Calculated properties

We ran PBEsol on K2SnGeI6 (Pm, no. 6) (remark: doubtful) and found that its CBM effective mass is 0.26 m₀.
When Pb2SnTiO6 (P4/mmm, no. 123) is calculated with PBE, the CBM effective mass is 0.30 m₀.
When ordered W0.25Mo0.75N (P2/m, no. 10) is calculated with r2SCAN, the formation energy per atom is -0.43 eV/atom.
When Sm4V4Pd8C (P4/mmm, no. 123) is calculated with PBE, the formation energy per atom is -0.20 eV/atom.
When Li2TaNbO6 (C2, no. 5) (+1% uniaxial strain along [010]) is calculated with SevenNet-l3i5+D3(BJ) (machine-learned potential), the mean atomic volume is 12.0 Å³ per atom.
When HfMoO5 (Pmn21, no. 31) (at 6 GPa) is calculated with revTPSS, the calculated E_gap is 0.77 eV.
When LiRhAl2 (Fm-3m, no. 225) (+2% biaxial strain in the (001) plane) is calculated with PBEsol, the minimum optical phonon frequency ω_min at the Γ point (imaginary modes negative) is 202.9 cm⁻¹.
We ran PBEsol on a sheet of Nb4SiS4 and found that its average distance from each atom to its closest neighbor is 2.488 Å, its vertical height h between the lowest and highest atoms is 6.607 Å, its lattice constant a is 4.587 Å, its lattice constant b is 9.381 Å and its average S-site bond length (4 nearest neighbors) is 2.560 Å.